Computed values

Within r²SCAN+rVV10, bis(2,4-dimethylpentadienyl)ruthenium adsorbed on bare (111) face of copper (1.48 nm² cell) is found to have a closest approach of the molecule's H to any surface Cu atom of 2.11 Å and an adsorbate net charge from Bader analysis of 0.05 e.

The reaction [C3H5O]* + Ru(tmm)(CO)3 → [C3H5O]Ru(tmm)(CO)2* + CO (Ru(tmm)(CO)3 = tricarbonyl(trimethylenemethane)ruthenium) at a full inhibitor layer of acetone (bound by acetone → C3H5O* + ½ H2; 3.4 per nm²) on pristine TiN(100) (1.78 nm² cell, gas at 10 Pa) was studied in transition-state theory on rev-vdW-DF2//r²SCAN+rVV10 (remark: not checked against measurements; a higher saddle may lie on the way; from a constrained structure, not a true saddle; its electronic state is in doubt; the constraint may raise the top; the true top may be higher; with estimated vibrations), where its log10 of the net turnover frequency in s⁻¹ at 150 °C, neglecting competing reactions equals -31.7, its log10 of the net turnover frequency in s⁻¹ at 250 °C, neglecting competing reactions equals -26.1 and its log10 of the net turnover frequency in s⁻¹ at 350 °C, neglecting competing reactions equals -22.3.

Within transition-state theory on rev-vdW-DF2//r²SCAN+rVV10, the reaction Si-H* + Ru(tmm)(CO)3 → Si-Ru(CO)3(tmm·H)* (Ru(tmm)(CO)3 = tricarbonyl(trimethylenemethane)ruthenium) at a full inhibitor layer of (dimethylamino)trimethylsilane (bound by SiMe3(NMe2) + H* → SiC3H9* + C2H7N; 3.4 per nm²), less one molecule per cell, on silicon (100)-(2×1) surface in which every dimer carries one OH group and one hydrogen atom (OH always on the same side of the row) (1.18 nm² cell, gas at 10 Pa) (remark: not checked against measurements; its electronic state is in doubt; the product can fall back, so it assumes a further step that takes 1 s; with estimated vibrations) is found to have a log10 of the net turnover frequency in s⁻¹ at 150 °C, neglecting competing reactions of -29.1, a log10 of the net turnover frequency in s⁻¹ at 250 °C, neglecting competing reactions of -26.3 and a log10 of the net turnover frequency in s⁻¹ at 350 °C, neglecting competing reactions of -24.4.

The reaction HfCp(NMe2)3 → C11H22HfN3* + H* (by C-H scission; HfCp(NMe2)3 = (cyclopentadienyl)tris(dimethylamido)hafnium) on bare (111) face of iridium (1.02 nm² cell) was studied in r²SCAN+rVV10 (remark: crowded by its periodic images), where its transition-state Bader charge of the reacting Ir atom equals 0.05 e, its transition-state Bader charge of the reacting C atom equals -0.36 e and its transition-state Bader charge of the reacting H atom equals 0.03 e.

The reaction [C8H20NSi]* + Ru(EtCp)2 → EtCp* + [C8H20NSi]Ru(EtCp)* (Ru(EtCp)2 = bis(ethylcyclopentadienyl)ruthenium) at a full inhibitor layer of (tert-butyl)(dimethylamino)dimethylsilane (bound by SiMe2(tBu)(NMe2) → SiC8H20N* + ½ H2; 1.9 per nm²) on bare (0001) face of ruthenium (1.57 nm² cell) was studied in rev-vdW-DF2//r²SCAN+rVV10 (remark: not checked against measurements; from a constrained structure, not a true saddle), where its E$_{TS}$ relative to the separated reactants equals 5.37 eV and its ΔE‡ (from the adsorbed state) equals 6.12 eV.

MoO2Cl2 adsorbed on a full inhibitor layer of (dimethylamino)dimethyl(octyl)silane (bound by SiMe2(nOct)(NMe2) + H* → SiC10H23* + C2H7N; 2.7 per nm²), less one molecule per cell, on amorphous Al$_2$O$_3$ surface bearing 7.2 OH groups per nm² (1.11 nm² cell, gas at 10 Pa) was studied in transition-state theory on ωB97M-V//r²SCAN+rVV10 (remark: not checked against measurements; it binds more strongly between the inhibitors; one patch of a glass that a learned potential made; rates may be too high at low temperature; the slab has a lower form; with estimated vibrations), where its log10 of the fractional coverage of physisorbed or chemisorbed intact molecules in equilibrium with the gas at 400 °C, not counting reactions equals -9.3.

The reaction MoO2(acac)2 → MoO2(acac)* + acac* (MoO2(acac)2 = bis(acetylacetonato)dioxomolybdenum) on amorphous WO$_3$ with 4.1 OH/nm² (model of the native oxide on W) (1.46 nm² cell, gas at 10 Pa) was studied in transition-state theory on ωB97M-V//r²SCAN+rVV10 (remark: r2SCAN+rVV10 missed its lab check on sticking probabilities; a higher saddle may lie on the way; an approximate top, which may be no true saddle; one patch of a glass that a learned potential made; the product can fall back, so it assumes a further step that takes 1 s; with estimated vibrations), where its log10 of the net turnover frequency in s⁻¹ at 150 °C, neglecting competing reactions equals 2.0, its log10 of the net turnover frequency in s⁻¹ at 250 °C, neglecting competing reactions equals -0.4, its log10 of the net turnover frequency in s⁻¹ at 350 °C, neglecting competing reactions equals -3.1 and its log10 of the net turnover frequency in s⁻¹ at 450 °C, neglecting competing reactions equals -5.1.

The reaction [C2H5O]* + Ru(tmm)(CO)3 → [C2H5O]Ru(tmm)(CO)2* + CO (Ru(tmm)(CO)3 = tricarbonyl(trimethylenemethane)ruthenium) at a full inhibitor layer of ethanol (bound by EtOH + OH* → C2H5O* + H2O; 4.5 per nm²), less one molecule per cell, on monoclinic ZrO$_2$($\bar{1}$11), hydroxylated (4.5 bridging OH per nm²) (1.33 nm² cell) was studied in ωB97M-V//r²SCAN+rVV10 (remark: not checked against measurements), where its adsorbed-product state energy with respect to the isolated reactants equals 0.47 eV and its reaction energy from the separated reactants to the separated products equals 0.53 eV.